Simulation summary

With r2SCAN, we obtain for the (110) surface of Ta4MoVC6 in C2/m (8.8 Å film) a vacuum work function of 3.7 eV.

With BEEF-vdW, we obtain for a neutral lanthanum-site vacancy (V_{La}) (11-fold site) in La2CoGe2 in No. 12 (supercell of 30 atoms) a density of states N(E) averaged over approximately E_F ± 0.4 eV of 0.861 states/eV per atom.

Calculations on a (110)-oriented surface of L21 Ni2CuSb (film 10.4 angstroms in thickness) with HSE12s+SOC yield a calculated energy gap of 0.0 eV.

With r2SCAN+D3(BJ), we obtain for the neutral molybdenum self-interstitial (Mo_{i}) in Sr4MoAlO8 in No. 65 (supercell of 28 atoms) (remark: doubtful: differences from other cells or methods may come from unequal k-meshes, smearings or other settings) a highest spin magnetic moment among all atomic sites of 2.168 Bohr magnetons.